First-principles data

a-In–Ga–Zn–O with cation ratio In:Ga:Zn = 1:1:4, O atom (bonded to 1 In, 1 Ga and 1 Zn; 2.77 Å from the defect) at interstitial H (charge -1; as a hydroxyl; nearest metals Zn at 2.3 Å, In at 2.6 Å, Ga at 2.7 Å, In at 2.8 Å and Ga at 2.8 Å) by LAK on r2SCAN geometries (remark: such values missed their lab check; a learned potential made the glass; it may ionize in a larger cell; metals trap two of the electrons, and in HSE06 such forms are almost never as stable as charge +1) => ¹⁷O C_Q 4.23 MHz
N2H4 adsorbed on bare W(110), coverage 0.88 per nm², intact by rev-vdW-DF2 (remark: the same calculation in r2SCAN+rVV10 missed its lab check) => energy of adsorption, negative when adsorption is favorable -1.85 eV
wurtzite GaN in P63mc, Ca(Ga), -1 charge state, 1 × 10²⁰ defects per cm³, excluding scattering by free carriers, isotropic average by HSE06 (partly with r2SCAN force constants) + T-matrix and Boltzmann transport (remark: the same calculation in r2SCAN missed its lab check on dopants that give free carriers; the defect's scattering is probably a little low) => 200 K lattice thermal conductivity 194 W/m·K, 400 K lattice thermal conductivity 107 W/m·K, 600 K lattice thermal conductivity 75.3 W/m·K
adsorbate-free In2O3(111) in the bixbyite structure, surface O atom (bonded to In, and to Mo of the adsorbate; 1.1 Å above the adsorbate-free surface's top heavy atom) beside the adsorbed product of the step MoO2Cl2 → MoO2Cl* + Cl*, surface coverage 0.56 nm⁻² by PBEsol ΔSCF on r2SCAN+rVV10 geometries (remark: its lab check passed, but had no case like this; the product may have lower forms) => O 1s core-level binding energy (CLBE, from the surface's pre-adsorption vacuum level, aligned to one measured peak) 536.52 eV, O 1s BE shift from the substrate signal 1.42 eV
bixbyite Sc2O3, As(i), μ_i = μ_i(pure element) for every species by DFT-HSE06 (remark: a lower state may be missing; an unsure finite-size correction; not checked against measurements) => ΔE_f(q = +5) with the Fermi energy at the VBM -6.47 eV
gas-phase reaction GeH4 + H2O → GeH3(OH) + H2 by transition-state theory on PBE0-D3(BJ) (remark: not checked against measurements; the barrier from the reactants' complex may be much higher) => log10(k_obs/s⁻¹) under pseudo-first-order conditions, 100 Pa co-reactant, 200 °C -16.6, log10(k_obs/s⁻¹) under pseudo-first-order conditions, 100 Pa co-reactant, 300 °C -13.0, log10(k_obs/s⁻¹) under pseudo-first-order conditions, 100 Pa co-reactant, 400 °C -10.4
the gas-phase reaction GeCl2(NMe2)2 → GeCl(NMe2)2 + Cl by ωB97M-V//PBE0-D3(BJ) => bond dissociation enthalpy at 298 K 396.8 kJ/mol, reaction Gibbs energy, Δ_rG, at T = 298 K and p = 1 bar 353 kJ/mol, reaction Gibbs energy, Δ_rG, at T = 500 K and p = 1 bar 322 kJ/mol, reaction Gibbs energy, Δ_rG, at T = 700 K and p = 1 bar 291 kJ/mol
hydroxylated monoclinic ZrO2(-111), with 4.5 bridging OH per nm², reaction OH* + BuSH → SBu* + H2O (BuSH = butanethiol), 1.33 nm² cell, gas at 10 Pa by transition-state theory on ωB97M-V//r2SCAN+rVV10 (remark: r2SCAN+rVV10 missed its lab check on sticking probabilities; no saddle was found) => log10 of the fraction of impinging molecules that react at 250 °C -0.6
α-cristobalite SiO2(101) with 4.9 single silanols per nm², gain peak (mostly the antisymmetric C-H stretch of CH3 bonded to N; the higher in wavenumber of 2 such) in the infrared difference spectrum (after less before, reacting groups only, field normal to the surface, 20 cm-1 line width) of the step O-H* + HfCp(NMe2)3 → O-Hf(C5H5)(NMe2)2* + HNMe2, 1.6 nm² cell by r2SCAN+rVV10 (remark: not checked against measurements; the product may have lower forms) => IR intensity increase ΔI per cell, as one line of the same peak height 4.7 km/mol
gaseous hexacarbonylmolybdenum (Mo(CO)6), Mo atom (bonded to 6 C), free gas-phase molecule by PBEsol ΔSCF on r2SCAN+rVV10 geometries (remark: its lab check passed, but lacked some of these elements; its calibration, in a metal, may not carry over; less sure for a transition metal in a compound) => vacuum-referenced Mo 3d5/2 core-level binding energy calibrated against one experimental peak 234.79 eV
a-In–Ga–Zn–O with cation ratio In:Ga:Zn = 1:3:2, H atom (of a hydroxyl; nearest O at 0.973 and 2.19 Å; its O has Ga at 1.86 Å (which has 4 O), In at 2.13 Å (5 O)) at interstitial H (charge +1; as a hydroxyl; nearest metals Ga at 2.3 Å, Zn at 2.7 Å, In at 2.7 Å, Ga at 2.9 Å and In at 2.9 Å) by LAK on r2SCAN geometries (remark: such values missed their lab check, which had only other elements; a learned potential made the glass) => ²H QCC (C_Q) 0.272 MHz, η (EFG) 0.07
HF-mediated Si–N bond breaking with H3O⁺ participation in the Si(NHSiH3)2(NH2)-NH2 cluster model of SiN_x in aqueous media, microsolvated by 3 additional H2O, c(preassociated etchant) = 1 mol/L, associative path by DLPNO-CCSD(T)/CBS//B3LYP-D4 plus ωB97M-V/SMD solvation (remark: this method missed its lab check; rough, as its top isn't a saddle; ωB97M-V's Si-N barriers are far below those from measured etch rates) => Gibbs free energy of activation ΔG‡ at 25 °C for the greatest climb from the reactants or any previously reached minimum 38.2 kJ/mol, decadic logarithm of the Eyring–Polanyi rate per bond in s⁻¹ at 25 °C with the pre-formed etchant complex at 1 mol dm⁻³ 6.1